{"formula": "hexagonal Mg2RhGa", "sg": "P63/mmc", "xc": "vdW-DF-cx", "average DOS within approximately ±0.4 eV of the Fermi level [states/eV per atom]": 0.521}
{"formula": "trigonal Au2Cu4Sn5Bi", "sg": "P3m1", "case": "neutral V_Sn center (site 3 of 5), 36-atom supercell", "xc": "GGA-PBEsol", "average DOS within approximately ±0.4 eV of the Fermi level [states/eV per atom]": 0.372}
{"formula": "B20 NiSi", "sg": "P213", "case": "Be_Si center, site fraction 1/16", "xc": "mBEEF", "average DOS within approximately ±0.4 eV of the Fermi level [states/eV per atom]": 0.298}
{"formula": "orthorhombic Ta5AlSi2", "sg": "Fmmm", "case": "Pb_Al center, site fraction 1/4", "xc": "r2SCAN+SOC", "average DOS within approximately ±0.4 eV of the Fermi level [states/eV per atom]": 0.264}
{"formula": "CsCl-type PdIn", "case": "Cr_Pd center, site fraction 1/16", "xc": "LDA", "average DOS within approximately ±0.4 eV of the Fermi level [states/eV per atom]": 0.406, "near-EF spin polarization [%]": -7.31, "highest spin moment of any atom [μ_B]": 3.248}
{"formula": "cubic HfRhCoGa", "sg": "F-43m", "xc": "r²SCAN", "average DOS within approximately ±0.4 eV of the Fermi level [states/eV per atom]": 0.287, "near-EF spin polarization [%]": 84.35, "highest spin moment of any atom [μ_B]": 1.166}
{"formula": "trigonal Hf10Ga6C", "sg": "P-31m", "case": "neutral Ga_i center, 34-atom supercell", "xc": "GGA-PBEsol", "average DOS within approximately ±0.4 eV of the Fermi level [states/eV per atom]": 0.693}
{"formula": "tetragonal MgPd5Bi", "sg": "P4/mmm", "case": "neutral Mg_i center, 28-atom supercell", "xc": "TM", "average DOS within approximately ±0.4 eV of the Fermi level [states/eV per atom]": 0.372}
{"formula": "tetragonal NbVMo6", "sg": "P4/mmm", "xc": "LDA", "average DOS within approximately ±0.4 eV of the Fermi level [states/eV per atom]": 0.562}
{"formula": "tetragonal Ca2CoNi3As4", "sg": "P-4m2", "xc": "TM", "average DOS within approximately ±0.4 eV of the Fermi level [states/eV per atom]": 0.505, "near-EF spin polarization [%]": -6.86, "highest spin moment of any atom [μ_B]": 1.138}
{"formula": "trigonal InAl5N5As", "sg": "P3m1", "case": "neutral V_N center (site 2 of 5), 36-atom supercell", "xc": "r²SCAN", "average DOS within approximately ±0.4 eV of the Fermi level [states/eV per atom]": 0.181}
{"formula": "monoclinic Ca2Mn3FeC4", "sg": "C2", "xc": "r²SCAN", "remark": "doubtful", "average DOS within approximately ±0.4 eV of the Fermi level [states/eV per atom]": 0.461, "near-EF spin polarization [%]": 5.24, "highest spin moment of any atom [μ_B]": 2.014}
{"formula": "TaNbV2N4", "sg": "P-6m2", "case": "Hf substituting for Ta, 1 in 4", "xc": "GGA-PBEsol", "average DOS within approximately ±0.4 eV of the Fermi level [states/eV per atom]": 0.357}
{"formula": "CsCl-type CoAl", "case": "Au_Al center, site fraction 1/16", "xc": "LDA", "average DOS within approximately ±0.4 eV of the Fermi level [states/eV per atom]": 0.509}
{"formula": "Sc12GaAl3", "sg": "P4/mmm", "case": "neutral Sc vacancy (site 4 of 5), 32-atom cell", "xc": "v2-sregTM", "average DOS within approximately ±0.4 eV of the Fermi level [states/eV per atom]": 1.274}
{"formula": "trigonal NbW2", "sg": "P-3m1", "case": "neutral W_Nb center, 36-atom supercell", "xc": "HSE12s", "average DOS within approximately ±0.4 eV of the Fermi level [states/eV per atom]": 0.402}